At the RPBE ΔSCF on r²SCAN+rVV10 geometries level, a surface Ti atom (bonded to 5 N, and to C of the adsorbate; 0.1 Å below the adsorbate-free surface's top heavy atom; one of 2 alike) beside intact adsorbed AlMe3 on clean TiN(100) (coverage 0.86 × 10¹⁴ cm⁻²) (remark: its lab check passed, but had no case like this; its calibration, in a metal, may not carry over) shows a Ti 2p3/2 core-level binding energy relative to EF (calibrated against one experimental peak) of 454.81 eV.